With r2SCAN, we obtain for a neutral P vacancy (site 1 of 3) in La2MnIr3P4 (P-4m2) (30-atom cell) an average outward breathing displacement of the defect's nearest neighbours of -0.051 angstrom and a largest displacement of a host atom of 0.162 angstrom. Calculations on the neutral V_Ga defect (site 3 of 4) in Ga4Al3AsSb6 (P1) (42-atom supercell) with r2SCAN yield an average outward breathing displacement of the defect's nearest neighbours of -0.251 angstrom and a largest displacement of a host atom of 0.258 angstrom. Calculations on a neutral O vacancy (next to 1 Al and 1 Hf) in Sr3HfAl2O9 (P-3m1) (45-atom cell) with r2SCAN yield an average outward breathing displacement of the defect's nearest neighbours of 0.185 angstrom and a largest displacement of a host atom of 0.213 angstrom. Calculations on a neutral Ru vacancy in RuCo2Ni (P4/mmm) (32-atom cell) with r2SCAN yield an average outward breathing displacement of the defect's nearest neighbours of -0.063 angstrom and a largest displacement of a host atom of 0.109 angstrom. Calculations on the neutral V_Nb defect (site 1 of 2) in ordered Ta0.5Nb0.5C (P-1) (32-atom supercell) with r2SCAN yield an average outward breathing displacement of the defect's nearest neighbours of 0.039 angstrom and a largest displacement of a host atom of 0.099 angstrom. With HSE06, we obtain for the neutral V_O defect (next to 2 Al and 1 Sn) in Al2SnO5 (Cmcm) (48-atom supercell) an average outward breathing displacement of the defect's nearest neighbours of -0.063 angstrom and a largest displacement of a host atom of 0.594 angstrom. With r2SCAN, we obtain for the neutral Vac_Si defect in Ta2VC2Si (I4mm) (30-atom supercell) an average outward breathing displacement of the defect's nearest neighbours of -0.023 angstrom and a largest displacement of a host atom of 0.087 angstrom. Calculations on the neutral V_Sn defect (site 7 of 7) in ordered Sn0.4375Ge0.5625 (P3m1) (48-atom supercell) with r2SCAN yield an average outward breathing displacement of the defect's nearest neighbours of -0.753 angstrom and a largest displacement of a host atom of 2.355 angstrom. Calculations on the neutral V_Sn defect (site 1 of 3) in Pb5Sn3SeTe7 (Cm) (48-atom supercell) with r2SCAN yield an average outward breathing displacement of the defect's nearest neighbours of 0.031 angstrom and a largest displacement of a host atom of 0.206 angstrom. Calculations on a neutral Rh vacancy in Hf4RhAu (P4/mmm) (24-atom cell) with r2SCAN yield an average outward breathing displacement of the defect's nearest neighbours of -0.028 angstrom and a largest displacement of a host atom of 0.047 angstrom. Calculations on the neutral Sc_In defect (site 1 of 2) in ScIn2AlN4 (P2/m) (32-atom supercell) with r2SCAN yield an average outward breathing displacement of the defect's nearest neighbours of -0.041 angstrom and a largest displacement of a host atom of 0.072 angstrom. Calculations on a neutral W vacancy in WMoSSe3 (R3m) (24-atom cell) with r2SCAN+D3(BJ) yield an average outward breathing displacement of the defect's nearest neighbours of -0.016 angstrom and a largest displacement of a host atom of 0.082 angstrom. With r2SCAN, we obtain for a neutral Pt vacancy in BaPt4In (F-43m) (24-atom cell) an average outward breathing displacement of the defect's nearest neighbours of 0.097 angstrom and a largest displacement of a host atom of 0.260 angstrom. Calculations on the neutral Sn_Ti defect in Ti3SnH (Pm-3m) (35-atom supercell) with r2SCAN yield an average outward breathing displacement of the defect's nearest neighbours of 0.383 angstrom and a largest displacement of a host atom of 0.383 angstrom. Calculations on the neutral V_Gd defect (site 4 of 4) in Sr3Gd4O9 (R3) (32-atom supercell) with PBEsol yield an average outward breathing displacement of the defect's nearest neighbours of 0.243 angstrom and a largest displacement of a host atom of 1.340 angstrom. With r2SCAN, we obtain for the neutral Zr_Ni defect in ZrNi2Cu (I4/mmm) (32-atom supercell) an average outward breathing displacement of the defect's nearest neighbours of 0.074 angstrom and a largest displacement of a host atom of 0.153 angstrom. Calculations on the neutral V_Sn defect (next to 1 Co and 8 Sn) in CoSn8 (P31m) (27-atom supercell) with PBEsol yield an average outward breathing displacement of the defect's nearest neighbours of 0.011 angstrom and a largest displacement of a host atom of 0.323 angstrom. Calculations on the neutral V_N defect (site 1 of 4) in Sc5InN6 (Pmmm) (24-atom supercell) with r2SCAN yield an average outward breathing displacement of the defect's nearest neighbours of 0.057 angstrom and a largest displacement of a host atom of 0.127 angstrom. Calculations on the neutral V_Ti defect (site 3 of 3) in HfWTi3C5 (R3m) (40-atom supercell) with r2SCAN yield an average outward breathing displacement of the defect's nearest neighbours of 0.074 angstrom and a largest displacement of a host atom of 0.079 angstrom. With r2SCAN, we obtain for the neutral V_N defect (site 1 of 3) in TaMo3CN3 (P3m1) (32-atom supercell) an average outward breathing displacement of the defect's nearest neighbours of -0.027 angstrom and a largest displacement of a host atom of 0.070 angstrom. With r2SCAN, we obtain for the neutral V_O defect (site 3 of 3) in CdZn5O6 (P31m) (36-atom supercell) an average outward breathing displacement of the defect's nearest neighbours of -0.143 angstrom and a largest displacement of a host atom of 0.519 angstrom. With r2SCAN, we obtain for the neutral V_S defect (site 4 of 4) in KLaGeS4 (P21) (28-atom supercell) an average outward breathing displacement of the defect's nearest neighbours of -0.460 angstrom and a largest displacement of a host atom of 0.557 angstrom. With r2SCAN, we obtain for the neutral V_O defect (next to 3 Co and 1 Ti) in inverse spinel Co2TiO4 (Imma) (28-atom supercell) (remark: not the ground state) an average outward breathing displacement of the defect's nearest neighbours of -0.048 angstrom and a largest displacement of a host atom of 0.200 angstrom. With PBEsol, we obtain for the neutral V_Al defect (14-fold site) in MnCo2Al3 (P4/mmm) (24-atom supercell) an average outward breathing displacement of the defect's nearest neighbours of -0.030 angstrom and a largest displacement of a host atom of 0.058 angstrom.